First-principles data

r2SCAN molecular dynamics predicts that the recoil ejection of HfF from the surface of initially bare amorphous HfO2, then modified (O replaced by 2 F: 0.8 per nm²) (kick along the outward normal to the group HfF as a whole with ligands that it shared with its neighbours, which has 5 Hf-O and 1 F-Hf bonds to the surface and whose Hf lies 1.08 Å below the highest atom, 1.19 nm² cell at 0 K, one trajectory after a recoil of 20.49 eV, the departing fragment being the kicked atoms with any ligands that hung on them, less any that have broken away) (remark: a learned potential made the glass) has a rise of the departing fragment (at 108.02 fs) of 3.52 Å, a rise of the departing fragment (at 136.25 fs) of 4.03 Å, a rise of the departing fragment (at 163.72 fs) of 4.53 Å, a rise of the departing fragment (at 194.13 fs) of 5.04 Å and a rise of the departing fragment (at 233.54 fs) of 5.52 Å.